First-principles data

bare (0001) surface of α-Al<sub>2</sub>O<sub>3</sub>, surface Al atom (bonded to 3 O, and to F of the adsorbate; 0.4 Å above the adsorbate-free surface's top heavy atom) beside intact adsorbed SiF2, surface coverage 0.73 nm⁻²
functional: HSE06 ΔSCF on r2SCAN+rVV10 geometries
remark: its lab check passed, but had no case like this; partly dissociated, with a bond stretched by over 18%; at best metastable, as a reacted form is lower
Al 2p3/2 binding energy shift relative to the substrate peak: 0.78 eV

entrance-channel complex of the protolysis ReCl5(g) + (CH3)2NNH2(g) → Re(CH3N(CH3)NH)Cl4(g) + HCl(g), triplet
functional: ωB97X-D3(BJ)
hydrogen–chlorine distance for the bond that the reaction forms: 2.82 Å
MBO of the H–Cl bond that forms in the reaction: 0.00

scandium at the Σ11 (332)[1-10] symmetric tilt boundary of body-centered cubic Mo, 0.93 nm² per solute atom
functional: DFT (r2SCAN)
remark: only its sign was checked against measurements
Rice-Wang ΔW<sub>sep</sub> per solute, most favorable free-surface site on either side of the fracture (< 0 embrittling): -1.00 eV
change in ideal work of separation per area, solute in its most stable free-surface site on either side: -0.17 J/m2

SiMe3(NMe2) adsorbed on bare tetragonal W2N(001), of the β-Mo2N type, coverage 0.68 per nm², intact
functional: r2SCAN+rVV10
remark: the surface is metastable, as it has a lower form; at best metastable, as a reacted form is lower in r2SCAN+rVV10
deformation energy of the surface: 0.15 eV
molecular deformation energy on adsorption: 0.41 eV
ΔE<sub>int</sub> of the deformed adsorbate and slab: -2.31 eV
nonlocal dispersion contribution to the adsorption energy: -0.79 eV

bare Rh(111) surface, band of the rock of CH3 bonded to C (mixed with the C-C stretch of CH3 bonded to C; the 2nd highest in wavenumber of 3 such; one mode per cell) at the reacting site before the step Et* + H* → C2H6 (earlier: C2H6 dissociates at a bond to H), 1.0 nm² surface cell
functional: DFT (PBEsol)
remark: such values missed their lab check in r2SCAN+rVV10
harmonic normal-mode frequency: 952 cm^-1

gaseous SnCl3(dmae), name: trichloro(2-dimethylaminoethoxo)tin
functional: binary-encounter-Bethe (BEB) theory on Hartree-Fock orbitals with an ωB97M-V threshold
remark: this method missed its lab check
peak electron-impact TICS: 25.1 Å²

a-SiO<sub>2</sub> (4.1 Si-CH<sub>3</sub>/nm²), C atom (in a molecule with no bond to the surface; bonded to H and 2 C; one of 5 alike) of intact adsorbed aniline, surface coverage 0.69 nm⁻²
functional: r2SCAN ΔSCF on r2SCAN+rVV10 geometries
remark: not checked against measurements; one small patch, and a learned potential made the glass
C 1s BE shift vs. C bound to H and 2 C in aniline vapor, averaged over 5 such atoms: -1.20 eV
initial-state part of the C 1s shift (relative to C bonded to H and 2 C in gaseous aniline, a mean over 5 such atoms): -0.29 eV
final-state (screening) part of the C 1s shift (relative to C bonded to H and 2 C in gaseous aniline, a mean over 5 such atoms): -0.91 eV

orthorhombic HfO<sub>2</sub> in No. 29, hydrogen interstitial defect adjacent to a tantalum dopant on a hafnium site (H<sub>i</sub>–Ta<sub>Hf</sub>), lowest formation energy configuration for each q
functional: DFT (r2SCAN)
remark: the supercell may bias an open shell's anisotropy; not checked against measurements
sensitivity of the defect formation energy to biaxial tensile strain in the (001) plane, charge state -1, electron chemical potential at the VBM: 47 meV/%
strain derivative of the defect formation energy under uniaxial tension along [100], charge state -1, Fermi level at the VBM: 38 meV/%

Ta at the Σ3 (112)[1-10] symmetric tilt grain boundary (coherent twin) in bcc W, substituting for W, 2.71 solute atoms per nm²
functional: DFT (r2SCAN)
remark: the solute's site lies off the boundary plane
d<sub>min</sub>(Ta-W): 2.77 Å
QTAIM (Bader) atomic charge of the Ta solute: 0.82 e
additional expansion perpendicular to the boundary plane vs. the clean boundary: 0.03 Å

5-coordinated surface site of GaF<sub>3</sub> (01-12), reaction Ga* + 3 F* + H2O(g) → Ga vacancy + GaF2(OH)(g) + HF(g) at a top Ga atom (originally bonded to 5 F), 2.01 nm² supercell
functional: RPBE//r2SCAN+rVV10
remark: r2SCAN+rVV10 missed its lab check on which materials etch
ΔE<sub>rxn</sub> per atom removed (overall reaction): 2.46 eV

a 4-atom Al cluster on bare C54-TiSi2(001), lowest form found, unreacted with the surface
functional: DFT (PBEsol)
remark: the same calculation in r2SCAN+rVV10 missed its lab check; the thin slab distorts; the surface is metastable, as it has a lower form
excess energy per atom relative to the bulk metal: -0.02 eV
cluster binding energy per atom with respect to atoms in vacuum (> 0 if bound): 3.83 eV
dissociation energy into adsorbed 2-atom and 2-atom clusters: 0.40 eV

β-Ga2O3 in C2/m, Hf on Ga's site next to interstitial O, charge 0, spin 1/2, on the Ga site with 6 O at a mean 2.00 Å, about C1 symmetry, nucleus: O with 3 Ga at 1.81 to 1.96 Å, 4.41 Å from the atom with the most spin
functional: DD-PBE0 on HSE06 geometries
remark: this charge is never the stable one
a<sub>iso</sub>(¹⁷O): -13.5 MHz
electron–nuclear dipolar coupling constant T for ¹⁷O (A∥ = A<sub>iso</sub> + 2T): -4.16 MHz
¹⁷O quadrupole coupling constant: 6.50 MHz
Voronoi spin population of the atom: 0.022 electrons

tetragonal Ti<sub>2</sub>N in No. 136, vacancy-assisted bismuth migration, on the Ti sublattice, in a pair with one Ti vacancy
functional: DFT (r2SCAN)
remark: this method missed its lab check
Q at fixed vacancy concentration: 0.24 eV

Si_2Ge≡Ge• dangling bond with added F, near the SiO<sub>2</sub>/relaxed Si<sub>0.5</sub>Ge<sub>0.5</sub>(001) interface, distance from interface 2 into the Si<sub>0.5</sub>Ge<sub>0.5</sub>: 0.6 Å
functional: hybrid DFT (HSE06)
remark: one site in one model
net magnetic moment (spin only) in charge state 0: 0.00 Bohr magnetons
closest-neighbor bond length of the F atom, to Ge, charge state 0: 1.751 Å
partial charge of the fluorine atom from intrinsic atomic orbitals, charge state 0: -0.53 e

amorphous gallium-zinc oxide (1:2 Ga:Zn), O atom (bonded to 2 Ga and 1 Zn at 1.80 to 2.01 Å), sample 4, generated by quenching, no defect introduced
functional: r2SCAN with semicore states
remark: such values missed their lab check; a learned potential made the glass; the sign means little, as η is near 1
oxygen-17 quadrupolar coupling C_Q: -4.75 MHz

adsorbed MoO(OH)Cl<sub>2</sub> + adsorbed H → adsorbed MoOCl<sub>2</sub> + adsorbed H<sub>2</sub>O on Si-terminated Mo<sub>5</sub>Si<sub>3</sub>(110)
functional: RPBE//rev-vdW-DF2
remark: this method puts whole depositions too far uphill; a bond is so stretched that an adsorbate may be little more than its pieces
energy of reaction with all species adsorbed separately: 0.99 eV

V_N–H complex near the HfO<sub>2</sub>/GaN(0001) interface, in the GaN, 1.5 Å away from interface 1 with HfO<sub>2</sub>, gallium face (0001)
functional: DFT (r2SCAN)
remark: one site in one model; a metastable level in HSE06; the passivant doesn't stay bonded at the defect; includes a wider rearrangement of the stack; its depth differs with its charge; the same calculation in HSE06 missed its lab check
ε(+4/+3) − E<sub>VBM</sub>, GaN: 2.36 eV
ε(+3/+2) − E<sub>VBM</sub>, GaN: 0.72 eV

tetragonal TiSrO<sub>3</sub>, iridium dopant on a titanium site (Ir<sub>Ti</sub>), charge 0, spin 1/2, about C1 symmetry, nucleus: Ir with 6 O at 1.95 to 2.01 Å, part of the defect and with the most spin
functional: PBEsol on HSE06 geometries
remark: some of the distortion may be the host's own
Voronoi spin population of the atom: 0.527 electrons

zinc-blende InP in No. 216, arsenic dopant on an indium site (As<sub>In</sub>), net charge +1, 1 unpaired e⁻, 1E20 defects/cc, free-carrier scattering omitted
functional: HSE06 (partly with r2SCAN force constants) + T-matrix and Boltzmann transport
remark: the same calculation in r2SCAN missed its lab check on dopants that give free carriers; the defect's scattering is probably a little low; leaves out scattering by the defect's spin or reorientation; from a small supercell, whose images affect the defect strongly
reduction in lattice thermal conductivity at 300 K: 72 %
increase in inverse thermal conductivity at 300 K: 35 m K/kW

Si dangling bond back-bonded to two Si and one O near the HfSiO<sub>4</sub>/Si(001) interface, 0.7 Å into the Si from interface 1, the upper (001) face of Si against HfSiO4, total charge 0, reaction: among the atoms of Si• + HCl, a step that breaks O-Hf and O-H and forms Si-H and Si-Cl
functional: hybrid DFT (HSE06)
remark: one path at one site in one model; a more direct path may be much lower; not checked against measurements
TS energy referenced to the separated reactants, neutral dangling bond and gas-phase HCl: 1.31 eV

rutile SnO<sub>2</sub>, sulfur dopant on an oxygen site (S<sub>O</sub>), spin state with total moment 1 μB for defect charge +5 and 0 μB for defect charge +4
functional: DFT (r2SCAN)
remark: one charge is never the lowest (negative U); the same atoms are lower as another defect; it has rearranged away from the named sites; an unsure charge correction; one charge would lose its carrier to a band; such energies were too low in their lab check
vertical PL energy, conduction band electron captured by the defect at q = +5: 0.49 eV
E<sub>abs</sub> for hole photoemission to the valence band from q = +5 (vertical): 1.29 eV

Mo grain-boundary diffusion in the (11-22)[1-100] symmetric tilt GB of HCP Ru
functional: DFT (r2SCAN)
remark: this method missed its lab check
Mo_Ru–V_Ru pair migration barrier along [1-100]: 2.05 eV
Mo_Ru–V_Ru pair migration barrier along [11-2-3]: 1.38 eV

TiCl<sub>4</sub> on the Al-terminated (110) surface of Al<sub>3</sub>Ti precovered with 10.0 Cl/nm², supercell area of 1.4 nm²
functional: optB88-vdW//rev-vdW-DF2
remark: the same calculation in rev-vdW-DF2 missed its lab check on clean surfaces; the surface itself rearranges; an adsorbed state may be short-lived; the layer has a lower arrangement that the search missed; may include a further rebuilding of the surface; it binds differently on the clean surface
adsorption energy relative to that on the clean surface (positive = destabilized): 1.82 eV

bare rutile GeO<sub>2</sub>(110), ordered monolayer of C6H6O (R-OH → RO* + H*, R = phenyl, H* on a surface anion)
functional: r2SCAN+rVV10 on rev-vdW-DF2 geometries
remark: not checked against measurements; sensitive to the slab's thickness; a small difference, which magnifies errors
incremental reaction energy per added molecule (2.80 → 3.74 nm⁻², negative if exothermic): -0.9 eV

wurtzite BeO, oxygen vacancy (V<sub>O</sub>), spin state with total moment 1 μB for defect charge -1 and 0 μB for defect charge -2
functional: DFT (r2SCAN)
remark: one charge is never the lowest (negative U); such values missed their lab check
E<sub>rel</sub> (q = -1, from the q = -2 geometry): 1.88 eV
Huang–Rhys factor in charge state -1, starting from the geometry of charge state -2: 29
effective harmonic phonon energy of the q = -1 potential energy curve in the -1/-2 configuration coordinate diagram: 57 meV
E<sub>rel</sub> (q = -2, from the q = -1 geometry): 1.99 eV
Huang–Rhys factor in charge state -2, starting from the geometry of charge state -1: 31
effective harmonic phonon energy of the q = -2 potential energy curve in the -1/-2 configuration coordinate diagram: 57 meV

amorphous 4:1:1 indium-gallium-zinc oxide, O atom (neighbours In at 2.03 Å (which has 5 O), In at 2.12 Å (5 O), In at 2.16 Å (5 O); 2.71 Å from the defect) at an O vacancy holding one H (charge +1; as H on metal; the missing O was bonded to 3 In; nearest metals In at 2.1 Å, In at 2.3 Å, In at 2.5 Å, In at 3.1 Å and In at 3.2 Å)
functional: HSE06 ΔSCF on r2SCAN geometries
remark: not checked against measurements; a learned potential made the glass; without the cell's charged background, about 0.2 eV higher per unit of positive charge
ΔBE(O 1s) relative to the O mean in the defect-free film: -0.47 eV

monoclinic ZrO<sub>2</sub>, tantalum dopant on a zirconium site adjacent to a magnesium dopant on a zirconium site (Ta<sub>Zr</sub>–Mg<sub>Zr</sub>), charge -2, spin 1/2, about C1 symmetry, nucleus: Zr with 7 O at 2.06 to 2.28 Å, 3.45 Å from the atom with the most spin
functional: r2SCAN on HSE06 geometries
remark: not checked against measurements
C<sub>Q</sub>(⁹¹Zr): -22.9 MHz

wurtzite ZnO, clean (10-10) surface, ordered monolayer of the phosphonic acid C11H25O3P (R-PO(OH)2 → RPO3H* + H*, R = undecyl, H* on a surface anion), packing density 2.39 molecules/nm², 2 per supercell
functional: optB88-vdW on rev-vdW-DF2 geometries
remark: not checked against measurements; protons moved, so the layer isn't quite the equation's product
monolayer formation energy per molecule from the uncoated substrate and the vapor (negative values favorable): -4.43 eV

the aqueous cleavage of the Si-N bond of Si(OH)3-NHSi(CH3)3 (a cluster model of SiCN) by HF with H3O⁺, 3 further explicit waters, etchant at 1 mol/L, its parts already together, associative path
functional: ωB97M-V/SMD//B3LYP-D4
remark: this method missed its lab check; the change with temperature is unreliable; ωB97M-V's Si-N barriers are far below those from measured etch rates
effective activation Gibbs energy at 80 °C (maximum rise above the lowest preceding minimum, reactants included): 30.6 kJ/mol
log10 k (Eyring, per bond, k in s⁻¹, 80 °C, 1 M preassociated etchant): 8.3

decomposition of surface-bound CH<sub>3</sub>NH to surface-bound CH<sub>3</sub>N and hydrogen adatom on Pt(111)
functional: optB88-vdW//rev-vdW-DF2
remark: not checked against measurements
energy of reaction with all species adsorbed separately: -0.22 eV

zircon (ZrSiO<sub>4</sub>), manganese interstitial defect (Mn<sub>i</sub>), using elemental reference phases for the atomic chemical potentials
functional: hybrid DFT (HSE06)
remark: a lower state may be missing; a hybrid suits this metal reservoir poorly; not checked against measurements
defect formation energy at the valence band maximum (q = 0): 4.38 eV
defect formation energy at the valence band maximum (q = -3): 23.25 eV

cubic BAs, tungsten interstitial defect (W<sub>i</sub>), neutral defects at 1e20 cm⁻³
functional: HSE06 (partly with r2SCAN force constants) + T-matrix and Boltzmann transport
remark: the same calculation in r2SCAN missed its lab check; from a small supercell, whose images affect the defect strongly
average inverse relaxation time for phonon-defect scattering at 1.5 THz (force-constant change ΔK only): 2.3 ns⁻¹
average inverse relaxation time for phonon-defect scattering at 2 THz (force-constant change ΔK only): 11 ns⁻¹
average inverse relaxation time for phonon-defect scattering at 3 THz (force-constant change ΔK only): 400 ns⁻¹
average inverse relaxation time for phonon-defect scattering at 4 THz (force-constant change ΔK only): 95 ns⁻¹
average inverse relaxation time for phonon-defect scattering at 6 THz (force-constant change ΔK only): 130 ns⁻¹
average inverse relaxation time for phonon-defect scattering at 8 THz (force-constant change ΔK only): 160 ns⁻¹